Computed values

* C16H11Cl3O5 in P-1: r2SCAN+rVV10 H–O nearest-neighbor distance 0.98 Å, C–H nearest-neighbor distance 1.08 Å, C–O nearest-neighbor distance 1.23 Å, smallest carbon–carbon separation d_min 1.38 Å, C–Cl nearest-neighbor distance 1.77 Å
* Y6Ge2SbS3 in C2/m: DFT-r2SCAN Y–S nearest-neighbor distance 2.82 Å, Y–Ge nearest-neighbor distance 2.85 Å, Y–Sb nearest-neighbor distance 2.98 Å
* Sc2MnAl3 in R-3m: DFT-r2SCAN DOS at the Fermi level 0.58 per eV per atom
* Ca3MnN3 in P6_3/m: DFT-r2SCAN avg. Bader charge (Ca) 1.44 e, avg. Bader charge (Mn) 0.79 e, avg. Bader charge (N) -1.70 e
* CsCdUI6 in P312: DFT-HSE06 magnitude of the largest U magnetic moment within atomic spheres 2.86 μ_B
* Mg2ZrAu3 in P4/mmm: DFT-r2SCAN DOS at the Fermi level 0.42 per eV per atom
* V3O5F3 in Cc: r2SCAN+U avg. Bader charge (V) 2.31 e, avg. Bader charge (O) -0.96 e, avg. Bader charge (F) -0.70 e
* SrCa2PuTe4 in P2/m: DFT-HSE06 calculated VBM–CBM gap 0.00 eV